Simulation summary

Si(100) (2×1) reconstructed surface with every dimer atom capped by one H, reaction [C4H9O3P]H* + Ru(EtCp)2 → [C4H9O3P]Ru(EtCp)* + EtCpH (Ru(EtCp)2 = bis(ethylcyclopentadienyl)ruthenium) at a full inhibitor layer of butylphosphonic acid (bound by BuPO3H2 + H* → PC4H10O3* + H2; 5.1 per nm²), A = 1.18 nm², P = 10 Pa / transition-state theory on HSE06-D3(BJ)//r²SCAN+rVV10 (remark: not checked against measurements; from a constrained structure, not a true saddle; the final products' energy is unknown; with estimated vibrations) / log10(r$_{net}$ / s⁻¹) per site at 150 °C, competing reactions neglected: -82.9 / log10(r$_{net}$ / s⁻¹) per site at 250 °C, competing reactions neglected: -67.7 / log10(r$_{net}$ / s⁻¹) per site at 350 °C, competing reactions neglected: -57.3
O at an interstitial site in amorphous In-Ga-Zn oxide (In:Ga:Zn = 3:2:1 at. ratio), site that at defect charge 0 hosts a peroxo group, with two O–In bonds of 2.12 and 2.18 Å from one O and two of 2.19 and 2.25 Å from the other / r²SCAN (remark: a learned potential made the glass; not checked against measurements, and a related check on crystals missed; a single hole may be bound too weakly; one site in one model; includes a lasting rearrangement of the glass) / effective correlation energy U: -0.31 eV
gas-phase ion-pair formation e⁻ + RuMeCl → RuCl⁺ + CH3⁻ + e⁻ / ωB97M-V//ωB97X-D3(BJ) (remark: not checked against measurements; a ground state's spin is unsure) / thermochemical onset at 0 K: 10.31 eV
ZnGaInO$_4$ (space group P2/m, no. 10), Cr incorporated on the Ga sublattice (Cr$_{\mathrm{Ga}}$), Ga and Zn ordered in rows, charge +1, spin 1, about Cs symmetry, nucleus: In with 6 O at 2.14 to 2.23 Å, 3.61 Å from the atom with the most spin, mean of 2 alike / PBEsol on HSE06 geometries / Voronoi spin population of the atom: 0.005 electrons
rutile-structured TiO$_2$ with Ti-site co-substitution of 1 Ga and 1 V per 8-f.u. supercell, energetically most favorable arrangement found, stress-free (P1), referred to the ideal rutile cell with a ≤ b / r²SCAN+rVV10 (remark: not checked against measurements) / lattice parameter along the a axis: 4.586 Å / unit-cell dimension b: 4.589 Å / lattice parameter c: 2.943 Å / formula unit volume V$_{fu}$: 30.97 Å^3 / maximum lattice angle deviation from 90°: 0.8 °
TaIr$_3$ (space group Pm$\bar{3}$m, no. 221), (111) superlattice intrinsic stacking fault, displacement vector 1/3[$\bar{1}$$\bar{1}$2] / PBEsol on r²SCAN geometries (remark: the same calculation in r2SCAN missed its lab check) / fault energy per unit area: 2.9 mJ/m²
[Si(C$_2$O$_4$)$_2$(H$_2$O)$_2$] in water, octahedral, singlet, ligand bound by 4 carboxyl O; ligand, in any protonation state: oxalate / B3LYP-D4/C-PCM with no outer waters / min. Si–O bond length (ligand carboxyl O): 1.737 Å / Si–O(ligand carboxyl) bond length (max.): 1.764 Å / length of the Si–O(aqua) bond: 1.859 Å
Ru segregant at the Ti-terminated Mo(110)/TiN(111) coincidence interface, solute coverage 1 atom per 0.98 nm², 14:13 coincidence cell, 0.8° rotation, TiN strained 0.2% and -2.7% / RPBE (remark: the same calculation in r2SCAN missed its lab check; an idealized interface, with no sites tried inside the TiN) / Rice-Wang embrittlement energy per solute atom, signed negative for embrittlers and positive for cohesion enhancers, solute ending up on the Mo fracture surface: -0.03 eV
C_i in the asymmetric Σ23 (40.5°) (5 $\bar{1}$4 3)/($\bar{5}$ $\bar{1}$3 6) GB, bcc Mo, rank 52 among 82 sites, lowest MLIP energy first, solute density 0.66 nm⁻² / r²SCAN + Landauer transport (remark: this method missed its lab check on pure metals' clean boundaries) / RA_doped − RA_clean: 0.049 fΩ m² / area-specific resistance: 0.976 fΩ m² / mean reflection coefficient for electrons arriving from the (5 $\bar{1}$4 3) grain: 54.7 % / mean reflection coefficient for electrons arriving from the ($\bar{5}$ $\bar{1}$3 6) grain: 54.0 % / Landauer conductance divided by cross-sectional area: 0.5564 ×10¹⁵ S/m²
WC (space group P$\bar{6}$m2, no. 187), isolated [0001] nanowire with a diameter of 1.33 nm, made, longitudinal transport at 300 K, one 38-atom W$_{19}$C$_{19}$ unit per period / RPBE on rescaled r²SCAN geometries (remark: not checked against measurements; partly reconstructed from the ideal cut; functionals differ widely on its moments; the k-mesh may miscount a channel) / ballistic conductance at E − E$_F$ = -0.2 eV: 11.5 G₀ / ballistic conductance at E − E$_F$ = -0.1 eV: 10.5 G₀ / ballistic conductance at E − E$_F$ = +0.1 eV: 11.3 G₀ / ballistic conductance at E − E$_F$ = +0.2 eV: 10.4 G₀
amorphous InGaZnO_x (In/Ga/Zn molar ratio 1/3/2), In atom (bonded to 6 O; to 5 O without the defect; 2.77 Å from the defect) at interstitial H (charge +1; as a hydroxyl; nearest metals Ga at 2.5 Å, Zn at 2.7 Å, In at 2.8 Å, Ga at 3.4 Å and Ga at 3.4 Å) / r²SCAN (remark: such values missed their lab check, which had only other elements; a learned potential made the glass) / ¹¹⁵In quadrupolar coupling constant C_Q: 307 MHz / quadrupole asymmetry parameter η: 0.41
zincblende InP, H interstitial (H$_{\mathrm{i}}$), ground-state configuration in each charge state / HSE / variation in defect formation energy with Fermi level at the top of the valence band, charge state -1, isotropic volume change of -1.5%: 5 meV / formation energy shift for q = -1 at E$_F$ = E$_V$ under -2% in-plane biaxial strain on (001), energetically preferred orientation: -65 meV / change in defect formation energy at -1% strain under uniaxial stress along [110] for charge state -1, most favorable orientation, Fermi level at the VBM: -59 meV
the reaction Ru(cyclo[CCHCHCHCH])(Cp)* → Ru(Cp)* + cyclo[CCHCHCHCH]* on Ru(0001) / r²SCAN+rVV10//rev-vdW-DF2 (remark: the same calculation in rev-vdW-DF2 missed its lab check) / activation energy from the adsorbed reactant: 0.83 eV
CdCaGe (space group P$\bar{6}$2m, no. 189), relaxed using the r2SCAN functional / PBEsol + Boltzmann transport with a constant relaxation time (remark: the same calculation in r2SCAN missed its lab check on Hall coefficients for a constant mean free path; a component's sign depends on the scattering that is assumed) / ordinary low-field Hall coefficient R$_H$ for B ∥ a at 295 K (negative for electrons): -30.1 ×10⁻¹⁰ m³/C / weak-field ordinary Hall constant at 295 K for a c-axis field (positive if hole-like): -0.680 ×10⁻¹⁰ m³/C / 295 K ordinary Hall coeff. (low field, avg. over directions, − for electrons, + for holes): -20.3 ×10⁻¹⁰ m³/C
free-standing HfO$_2$ slab (parent phase: polar orthorhombic Pca21, orientation: (001), cation layers: 6), polar axis c, 1×2 cell, with 2 × (OH⁻ added on the positive face and H⁺ added on the negative face), doped with 1 Y for Hf and 1 interstitial H per 52 Å² cell, dopants in the middle layers / r²SCAN+rVV10 (remark: not checked against measurements; includes a lasting rearrangement of the host) / solution energy (taking up bixbyite Y2O3 and H2O and giving off monoclinic HfO2): -0.050 eV per Y
TiSi$_2$ (space group Fddd, no. 70), randomly distributed Ti vacancies, concentration 9% on the titanium sublattice, 2.9 per 100 sites overall / GGA-PBEsol / mass per unit volume: 4.04 g/cm3 / ΔV/V$_0$ vs. the defect-free crystal with equal site count (uncertainty ≥ 0.5 percentage points): -0.7 %